Computed values

When WY6O12 (R-3) is calculated with hybrid DFT (HSE06), the phonon thermal conductivity κph at 300 K in the best heat-conducting direction, calculated with HSE06 is 4.85 W m-1 K-1.
We ran HSEsol on half-Heusler SnPtZr and found that its computed electronic band gap is 1.35 eV.
When the (011) surface of Gd5Y3O12 (I212121) is calculated with DFT (r2SCAN), the surface energy σ is 1.27 J/m².
We ran DFT (r2SCAN) on CaNiSiN (P4/nmm) and found that its r2SCAN electron-phonon resistivity at 300 K in the lowest-resistivity direction, including any SOC correction is 22.31 uOhm cm.
When Ga3AlP4 (I-42m) is calculated with ensemble Monte Carlo (on r2SCAN's valleys corrected by HSE06), the electron drift velocity under an applied field of 100 kV/cm is 1.01 10⁷ cm/s.
When TaCuRb2Te4 (Fddd) is calculated with r2SCAN+rVV10, the E_form is -0.75 eV atom⁻¹.
When Nb2CaO4 (Pbcm) is calculated with DFT (r2SCAN) (remark: without LO-TO splitting), the top zone-centre optical mode is 708 cm-1.
When a (111)-oriented surface of RhNiB (C2/m) (no spin) is calculated with DFT (r2SCAN), the vacuum work function is 5.18 eV.